- N_O defect in amorphous InGaZnO4, O site originally coordinated by Zn (1.96 Å) and two In (2.03 and 2.08 Å): HISS (remark: a learned potential made the glass; not checked against measurements, and a related check on crystals missed; a single hole may be bound too weakly; one site in one model) trap depth Ec − Et (+1/0) 2.06 eV, trap depth Ec − Et (0/-1) 0.40 eV, trap level Et − Ev (+1/0) 1.21 eV, trap level Et − Ev (0/-1) 2.87 eV